r2SCAN+rVV10 gives WC-type MoP(101̄1) on rock-salt MgO(100) (remark: this method failed a lab check: work of separation) a work of separation W_sep of 0.827 J m⁻².

r2SCAN+rVV10 predicts that Fm-3m SrF2(111) on P3121 BiPO4(0001) has a work of separation W_sep of 0.606 J m⁻², a closest atomic contact across the interface of 2.36 Å and an interface dipole of -0.473 eV.

r2SCAN+rVV10 predicts that body-centered tetragonal In(001) on 4H SiC(112̄0) (remark: this method failed a lab check: work of separation) has a work of separation W_sep of 1.63 J m⁻².

r2SCAN+rVV10 gives trigonal SnS₂(0001) on hexagonal InN(112̄0), coincidence cell 3 a work of separation W_sep of 0.363 J m⁻², a closest atomic contact across the interface of 2.82 Å and an interface dipole of 0.0228 eV.

r2SCAN+rVV10 gives rock-salt LiI(100) on orthorhombic PtGeSe(010) a work of separation W_sep of 0.579 J m⁻², a closest atomic contact across the interface of 2.57 Å and an interface dipole of -0.934 eV.

r2SCAN+rVV10 predicts that cubic GaAs(110) on trigonal Si₃N₄(101̄0) has a work of separation W_sep of 1.35 J m⁻², a closest atomic contact across the interface of 1.91 Å and an interface dipole of 0.359 eV.

r2SCAN+rVV10 predicts that cubic Ar(110) on chalcopyrite CuBS₂(101) has a work of separation W_sep of 0.176 J m⁻², a closest atomic contact across the interface of 3.04 Å and an interface dipole of -0.346 eV.

r2SCAN+rVV10 predicts that cubic CaTe(100) on SiC(110) (F4̄3m) has a work of separation W_sep of 1.34 J m⁻², a closest atomic contact across the interface of 2.50 Å and an interface dipole of -1.43 eV.

r2SCAN+rVV10 gives F-43m AlAs(110) on F-43m BeS(110) a work of separation W_sep of 0.177 J m⁻², a closest atomic contact across the interface of 2.26 Å and an interface dipole of 0.228 eV.

r2SCAN+rVV10 predicts that Pm-3m BaMoO3(100) on P6/mmm ZrB2(11-20) has a work of separation W_sep of 2.97 J m⁻², a closest atomic contact across the interface of 2.10 Å and a work function of the film minus that of the substrate of -0.923 eV.

r2SCAN+rVV10 predicts that Fm-3m Al(110) on C2/m BiS2(110) (remark: this method failed a lab check: work of separation) has a work of separation W_sep of 1.20 J m⁻².

r2SCAN+rVV10 gives tetragonal ZnSiAs₂(100) on tetragonal K₂HgO₂(001) a work of separation W_sep of 0.145 J m⁻², a closest atomic contact across the interface of 3.49 Å and an interface dipole of 0.842 eV.